DFT results

- L12 Pt$_3$Sn, (111) face, slab thickness = 11.6 Å: r2SCAN+SOC work function Φ 5.2 eV
- Co2Pd6Ni [Fmmm]: MACE-MPA-0 (machine-learned potential) cell volume per atom 14 A^3/atom